Simulation summary

Within r²SCAN+U, K2Fe2VO5(PO4) [C2/m] is found to have an enthalpy of formation of -2.21 eV per atom.
YBiIrO₅ [Pmm2, #25] was studied in r²SCAN+rVV10 (remark: the magnetic order is undecided), where its largest site-resolved magnetic moment equals 0.45 μ_B, its J_s equals 0.05 T, its magnitude of the spin polarization at the Fermi level equals 2 % and its energy of the lowest non-ferromagnetic order relative to the ferromagnetic state equals 0.0 meV per magnetic atom.